Within r2SCAN, the 24 In atoms in InGaZnO4 in the amorphous state (no defects, quench #2) (remark: not checked against measurements; a learned potential made the glass) is found to have an average initial-state In 1s binding energy shift of the 12 atoms coordinated by 5 O, relative to the average over all In atoms of 0.07 eV and an average initial-state In 1s binding energy shift of the 12 atoms coordinated by 6 O, relative to the average over all In atoms of -0.07 eV.
Within r2SCAN, the 36 In atoms in amorphous InGaZnO_x (In/Ga/Zn molar ratio 2/1/1) (no defects, quench #4) (remark: not checked against measurements; a learned potential made the glass) is found to have an average initial-state In 1s binding energy shift of the 16 atoms coordinated by 5 O, relative to the average over all In atoms of 0.09 eV and an average initial-state In 1s binding energy shift of the 20 atoms coordinated by 6 O, relative to the average over all In atoms of -0.07 eV.